Ti$_{4}$Pt$_{5}$Pd in P4/mmm, #123 / MS1 (remark: doubtful: it includes the strain energy of another functional's geometry) / E$_{form}$: -0.87 eV atom⁻¹
BaSbTe$_{2}$F in P2$_{1}$/c, #14 / SevenNet-l3i5+D3(BJ) (machine-learned potential) / E$_{form}$: -1.59 eV atom⁻¹
Rb$_{2}$NaNbO$_{4}$ in I$\bar{4}$2m, #121 / vdW-DF2 / E$_{form}$: -2.48 eV atom⁻¹
C$_{10}$H$_{6}$Br$_{2}$AuI$_{4}$N$_{2}$ in P$\bar{1}$, #2 / r2SCAN+D3(BJ) / E$_{form}$: -0.01 eV atom⁻¹
OsFeP$_{2}$ in P2$_{1}$/m, #11 / PET-OMat-S (machine-learned potential) / E$_{form}$: -0.41 eV atom⁻¹
Na$_{2}$Cd$_{2}$AsP in P$\bar{4}$m2, #115 / DFT-PBEsol / E$_{form}$: -0.30 eV atom⁻¹
RbCrTeO6 in P312 / vdW-DF2 / E$_{form}$: -1.63 eV atom⁻¹
VFeCo$_{6}$ in P$\bar{6}$m2, #187 / PET-OMat-S (machine-learned potential) / E$_{form}$: -0.05 eV atom⁻¹
MgCuZn$_{2}$Se$_{4}$ in I$\bar{4}$2m, #121 / AM05 (remark: doubtful: it includes the strain energy of another functional's geometry) / E$_{form}$: -0.51 eV atom⁻¹
BaSr2Sc2O6 in I4/mmm / DFT (r2SCAN) / E$_{form}$: -3.34 eV atom⁻¹
AuAg$_{2}$In$_{2}$ in I4mm, #107 / optB88-vdW (remark: doubtful: it includes the strain energy of another functional's geometry) / E$_{form}$: 0.01 eV atom⁻¹
Mo$_{4}$Mn$_{5}$CrFe$_{2}$ in C2/m, #12 / DFT (LDA) / E$_{form}$: -0.11 eV atom⁻¹